Calculated properties

Compound; System; Functional; Bader charge of Ti (ground state) [e]; Change in the Bader charge of Ti (from the perfect crystal) [e]
rutile titania; Cr dopant on a Ti site (CrTi), charge +2, atom: Ti with 6 O at 1.84 to 2.22 Å, 3.6 Å from the defect; r2SCAN; 2.32; -0.02